Simulation summary

At the r2SCAN level, a Mn2Cu(111) slab (Fddd) shows a surface energy σ of 1.89 J m⁻². According to r2SCAN+U, CoGaNbO6 (P-1) (remark: the magnetic order is undecided) has a largest atom-resolved magnetic moment of 0.46 μ_B, a magnetization of 0.13 T and an E(lowest non-FM order) − E(FM) of 0.0 meV per magnetic atom. According to r2SCAN+rVV10, BeGe2P2 (P2) has an E_f of -0.24 eV atom⁻¹. According to r2SCAN, a PtHg(110) slab (P4/n) has an E_vac − E_F of 4.62 eV. At the r2SCAN+U level, Li3Fe2O5 (P-1) shows a largest atom-resolved magnetic moment of 3.90 μ_B, a magnetization of 0.00 T and an E(lowest non-FM order) − E(FM) of -71.9 meV per magnetic atom. At the r2SCAN+rVV10 level, NbCuSiSb (Pmmn) shows an atomic volume of 16.4 Å³/atom. According to r2SCAN+U+rVV10, FeSnSe2O6 (P-1) has an E_f of -1.27 eV atom⁻¹. According to r2SCAN, a MnTiN2(20-1) slab (P2/c) has an E_vac − E_F of 2.71 eV. At the r2SCAN level, GeSe2S (P2_12_12_1) shows a mass per unit volume of 3.88 g cm⁻³ and an E_coh of 3.18 eV atom⁻¹. At the r2SCAN level, Ba2Sr3O5 (P-3m1) shows a mass per unit volume of 5.47 g cm⁻³, a formation energy with respect to competing phases of 22 meV/atom and an E_coh of 5.23 eV atom⁻¹. At the r2SCAN+U+rVV10 level, Bi2FePdO6 (P21/c) shows a calculated band gap of 0.41 eV. According to r2SCAN, HfPt4Al (P4/mmm) has an atomic volume of 15.5 Å³/atom.